second transition state in the aqueous cleavage of the Ge-Cl bond of Ge(OH)3-Cl by HCl, 3 further explicit waters, etchant at 1 mol/L, its parts already together, associative path; at this point: Ge-Cl breaks; ωB97M-V/SMD//B3LYP-D4; Wiberg bond index of the Ge–Cl bond to the leaving group 0.26; IAO charge on the central Ge atom 1.54 e; IAO partial charge of the leaving chlorine atom -0.68 e